Calculated properties

1. a free-standing (001) film of 6 cation layers cut from tetragonal (P42/nmc) Hf0.5Zr0.5O2, indexed on a 3.6 × 3.6 × 5.2 Å cell, Hf and Zr in alternate planes, at +1.5% biaxial strain, bare, held to its symmetry: PBEsol on r2SCAN+rVV10 geometries (remark: not checked against measurements) energy of the equally strained parent crystal relative to the unstrained bulk monoclinic (P21/c) phase 138.0 meV per cation
2. freestanding ZrO₂ membrane with (112) faces and 8 cation layers, derived from the tetragonal P42/nmc polymorph, indexed using lattice parameters 3.6, 3.6 and 5.2 Å, applied biaxial strain of +3%, nothing adsorbed: r2SCAN on r2SCAN+rVV10 geometries (remark: not checked against measurements) energy of the equally strained parent crystal relative to the unstrained bulk monoclinic (P21/c) phase 117.4 meV per cation
3. (111)-cut slab of cubic HfO₂ (P4̄3m) with 5 cationic layers and vacuum on both sides, at -1.5% biaxial strain, bare, held to its symmetry: LDA on r2SCAN+rVV10 geometries (remark: not checked against measurements) energy of the equally strained parent crystal relative to the unstrained bulk monoclinic (P21/c) phase 128.1 meV per cation